Simulation summary

## In4GaSb5 (R-3m)
r²SCAN results
D(E) averaged from about 0.2 eV below to about 0.2 eV above EF: 0.575 states/eV per atom

## YNi2Mg3 (P6/mmm)
GGA-PBEsol results
D(E) averaged from about 0.2 eV below to about 0.2 eV above EF: 0.607 states/eV per atom